First-principles data

DFT (r2SCAN) run on PaAsTe (P4/nmm) finished: largest atomic moment = 0.78 μB, magnetisation = 0.00 T, size of the spin polarisation at Fermi level = 0.0 %, lead of parallel spins over the best other order = -5 meV per magnetic atom
hybrid DFT (HSE06) run on Li3SbO4 (Cmcm) finished: theoretical band gap = 4.02 eV
vdW-DF-cx run on TbLuCl6 (P-6) finished: volume = 22.8 Å³/atom
r²SCAN+rVV10 run on W3Se2Br12 (P-1) finished: formation energy = -0.47 eV/atom